With PET-MAD-S 1.6 (machine-learned potential), we obtain for Ag2HgGeS4 [I-4] an incompressibility of 55 GPa.

With r2SCAN meta-GGA, we obtain for cubic palladium (Pd) [Fm-3m] an incompressibility of 187 GPa. Measurements on it find a bulk modulus of 189 GPa (fcc, 293 K, adiabatic).

Calculations on cubic Pm [Fm-3m] with DFT (PBE) yield an incompressibility of 37 GPa. Experimentally, Pm (P63/mmc) has a bulk modulus of 38 GPa (298 K).

Calculations on cubic nickel germanide (NiGe) [Pm-3m] with PET-OMAD-S (machine-learned potential) yield an incompressibility of 140 GPa.

Calculations on tetragonal Sr2SbNbO6 [P4/mmm] with DFT (PBE) yield an incompressibility of 117 GPa.

Calculations on orthorhombic Mn2CoNi [Pmmm] with MEAM (force field) yield an incompressibility of 173 GPa.

Calculations on monoclinic FeCoNi2Si8 [Cm] with SevenNet-0 (machine-learned potential) yield an incompressibility of 144 GPa.

Calculations on cubic LiAgTe [F-43m] with MACE-MPA-0 (machine-learned potential) yield an incompressibility of 36 GPa.

With r²SCAN+rVV10, we obtain for cubic ZrNi3 [Pm-3m] (in the unit cell of TiNi3) an incompressibility of 309 GPa.

Calculations on rhombohedral In5Au2Sb7 [R3m] with MACE-MPA-0 (machine-learned potential) yield an incompressibility of 42 GPa.

With CHGNet 0.3.0 (machine-learned potential), we obtain for cubic nickel (Ni) [Fm-3m] an incompressibility of 216 GPa. Measurements on Ni (Fm-3m) find a bulk modulus of 186 GPa (300 K).

With PET-OMat-S (machine-learned potential), we obtain for trigonal ordered Zn0.5Hg0.5S [P3m1] an incompressibility of 58 GPa.